First-principles data

| Crystal | Space group | Case | Method | Remark | Result | observed |
|---|---|---|---|---|---|---|
| PdSe | Fm-3m | - | r2SCAN+rVV10 | - | computed VBM–CBM gap 0.00 eV | PdSe (P42/m): band gap 0.2 eV (thermal gap) |
| CSi5 | R32 | +1% biaxial strain in (0001), no Poisson relaxation | DFT-HSE06 | - | computed minimum direct energy gap 1.582 eV; strain energy per atom 3.158 meV per atom; direction-averaged in-plane stress σip (positive for tension) 3.111 GPa | - |
| CuSiO3 | Pmma | -0.8% (001) biaxial strain | PBEsol+DMFT | not the ground state | largest long-lived d-shell local moment in the paramagnetic state 0.856 μB; largest equal-time local magnetic moment of any d shell 0.936 μB | - |
| Co3PtCu2 | Amm2 | - | DFT-PBEsol | - | formation energy from the elements 0.06 eV/atom | - |